Computed values

DFT-r2SCAN run on monoclinic Sr₂GaSbO₆ (space group P2₁/c, #14) finished: electron density-of-states effective mass = 0.32 m₀, conduction band effective density of states Nc at room temperature = 4.4e+18 cm^-3, ΔE to next CB = 3.28 eV, effective mass of holes = 1.6 m₀, density-of-states mass md* for holes = 4.6 m₀, valence band effective density of states Nv at room temperature = 2.5e+20 cm^-3
DFT-HSE06 run on trigonal CuNiGaF₆ (space group P3̄1c, #163) finished: magnitude of the largest Ni magnetic moment within atomic spheres = 1.76 μB
DFT-r2SCAN run on tetragonal palladium monosilicide (space group P4/nmm, #129) finished: mean imaginary part of the interband dielectric function from 800 to 2500 nm = 19
DFT-r2SCAN run on orthorhombic Zr₃NbRu₄ (space group Pmmm, #47) finished: shear modulus G = 79.8 GPa, Young's modulus E = 212 GPa, Poisson's ratio = 0.33, ρ = 9.48 g/cm3, bulk modulus −V(∂P/∂V) = 205 GPa, universal anisotropic index = 0.15
DFT-HSE06 run on monoclinic RbTl₂BSe₃ (space group P2₁/m, #11) finished: calculated minimum direct band gap = 1.70 eV, calculated band gap with SOC = 1.47 eV, calculated lowest direct bandgap including spin-orbit interaction = 1.47 eV
r2SCAN+rVV10 run on orthorhombic La₃MgO (space group Cmmm, #65) finished: per-atom electron population of the occupied La(5d) states = 2.2, centroid of the occupied La 5d PDOS (EF = 0) = -1.24 eV, per-atom electron population of the occupied La(4f) states = 0.1, centroid of the occupied La 4f PDOS (EF = 0) = -1.90 eV, per-atom electron population of the occupied O(2p) states = 4.7, centroid of the occupied O 2p PDOS (EF = 0) = -5.27 eV
r2SCAN+U run on cubic NaCaFeAmO₆ (space group F4̄3m, #216) finished: spontaneous magnetization = 0.73 T
DFT-r2SCAN run on orthorhombic CaMg₃Pd (space group Cmmm, #65) finished: optical dielectric constant (real part, 633 nm) = -14, optical dielectric constant (imaginary part, 633 nm) = 9.3
r2SCAN+rVV10 run on triclinic C₁₆H₁₂O₁₁U (space group P1̄, #2) finished: dNN(H–O) = 0.98 Å, dNN(H–C) = 1.08 Å, dNN(C–O) = 1.23 Å, dNN(C–C) = 1.38 Å, dNN(U–O) = 1.77 Å
DFT-r2SCAN run on YPt7Sb2P2 (space group I4/mmm) finished: average volume of yttrium atoms by Bader partitioning = 12.0 Å^3, average volume of platinum atoms by Bader partitioning = 20.2 Å^3, average volume of antimony atoms by Bader partitioning = 22.6 Å^3, average volume of phosphorus atoms by Bader partitioning = 15.1 Å^3
DFT-r2SCAN run on tetragonal Ti₂VAuC (space group P4/mmm, #123) finished: per-atom electron population of the occupied C(2p) states = 3.5, centroid of the occupied C 2p PDOS (EF = 0) = -3.78 eV
DFT-r2SCAN run on monoclinic IrGeAs (space group P2₁/c, #14) finished: volume-specific absorption cross-section σ_abs/V of a small sphere in H₂O (400–700 nm) = 4.9 μm²/μm³, volume-specific absorption cross-section σ_abs/V of a small sphere in H₂O (700–1350 nm) = 1.8 μm²/μm³
DFT-r2SCAN run on orthorhombic Zr₃Co₂Zn₉ (space group Immm, #71) finished: atomic volume = 15 Å³/atom
DFT-r2SCAN run on orthorhombic Nb₅Mo (space group Cmmm, #65) finished: energy width ΔE of the hyperbolic window = 0.00 eV, mean imaginary part of the interband dielectric function from 800 to 2500 nm = 29
r2SCAN+U run on cubic K₂NaMoF₆ (space group Fm3̄m, #225) finished: molybdenum site moment = 1.72 μB, fluorine site moment = 0.04 μB
DFT-r2SCAN run on Y3Cu2Ga7 (space group R-3m) finished: dNN(Cu–Ga) = 2.49 Å, dNN(Ga–Ga) = 2.63 Å, dNN(Y–Cu) = 3.13 Å, dNN(Y–Ga) = 3.13 Å